Simulation summary

Q: What does SevenNet-0+D3(BJ) (machine-learned potential) give for Ag2ReF6 (P-3m1) (remark: doubtful: it relaxed to a cell whose proportions differ from the given one's by over 8%)?
A: The Hill shear modulus is 7.98 GPa, the Young's modulus E in the Hill approximation is 22.83 GPa, the elastic modulus C11 is 80.69 GPa, the elastic modulus C12 is 61.02 GPa, the elastic modulus C13 is 42.21 GPa and the elastic modulus C33 is 58.12 GPa.

Q: What does HSEsol give for CTe2 (Cmce)?
A: The computed E_gap is 0.84 eV.

Task: estimate the optPBE-vdW result for TiNiPt₂AlGa (Pmm2, #25) (Pmm2-type order, 50% pairs of dissimilar atoms) (remark: doubtful: it includes the strain energy of another functional's geometry).
Answer: energy measured from that of the Pmm2 ordering with an unlike-pair fraction of 0% -4.489 meV per atom

Task: estimate the mBEEF result for Cs2SrF4 (I4/mmm).
Answer: heat of formation -3.45 eV per atom

Task: estimate the SG4 result for ordered TiTa₁.₅Nb₁.₅ (Immm, #71).
Answer: electronic DOS in a window of about ±0.2 eV centered on the Fermi energy 1.579 states/eV per atom

Task: estimate the r2SCAN meta-GGA result for Mg₃Rh₄Ga (P4/mmm, #123).
Answer: Hill shear modulus 76.11 GPa, Young's modulus E in the Hill approximation 194.1 GPa, elastic modulus C11 237.3 GPa, elastic modulus C12 104.4 GPa, elastic modulus C13 98.54 GPa and elastic modulus C33 217.8 GPa

Q: What does GGA-PBEsol give for In₂Al₃PAs₄ (Imm2, #44) (+3% biaxial strain parallel to (001)) (remark: doubtful)?
A: The ⟨ε_∞⟩ is 11.48 and the isotropically averaged refractive index n(λ → ∞) is 3.389.

Task: estimate the HSE06 hybrid DFT result for BaSiCl₆ (Fm3̄m, #225).
Answer: density 2.164 g/cc, average nearest-neighbour interatomic distance 2.314 angstrom, lattice parameter a 10.51 angstrom and mean first-shell distance ⟨R⟩ for the Cl site 2.210 angstrom

Task: estimate the PET-OMAD-S (machine-learned potential) result for Ta2Nb2VN5 (P-6m2).
Answer: volume per atom 10.2 Å^3/atom

Q: What does LDA (VWN) give for Ta₄Nb₇ (P1̄, #2) (-1.5% biaxial strain parallel to (001))?
A: The electronic DOS in a window of about ±0.4 eV centered on the Fermi energy is 1.410 states/eV per atom.

Task: estimate the PBEsol+DMFT result for Zr₂CoSb (P2₁/m, #11).
Answer: highest long-lived on-site d-electron moment in the paramagnetic (PM) phase 0.150 Bohr magnetons, maximum short-time (τ = 0) d-shell moment 1.463 Bohr magnetons and mass enhancement factor 1.129

Q: What does r2SCAN meta-GGA give for Fe₇InN₂ (Fm3̄m, #225) (-0.75% biaxial strain parallel to (001))?
A: The electronic DOS in a window of about ±0.2 eV centered on the Fermi energy is 0.684 states/eV per atom, the spin polarisation in the vicinity of the Fermi level is -72.44 % and the maximum spin magnetic moment on a single atom is 3.122 Bohr magnetons.

Task: estimate the MACE-MPA-0 (machine-learned potential) result for MgSiO₃ perovskite.
Answer: incompressibility 236 GPa
In experiments on MgSiO3 (Pnma), the bulk modulus is 254 GPa (perovskite, K' fixed at 4, high-pressure X-ray diffraction).

Task: estimate the DFT-LDA result for rock-salt VN (Fm3̄m, #225) (4 GPa).
Answer: electronic DOS in a window of about ±0.2 eV centered on the Fermi energy 0.758 states/eV per atom and average v_F 4.752 10⁵ m/s

Task: estimate the HSE06 hybrid DFT result for MgPb2Zn3Te6 (P3m1).
Answer: heat of formation -0.52 eV per atom

Task: estimate the GGA-PBEsol result for Ag2ZnSnSTe3 (Cm) (+1% biaxial strain in the (001) plane).
Answer: lattice parameter a 8.537 angstrom, unit-cell parameter b 8.757 angstrom, lattice parameter c 7.489 angstrom, density 5.859 g/cc, average nearest-neighbour interatomic distance 2.523 angstrom and min. Zn–1NN distance 2.361 angstrom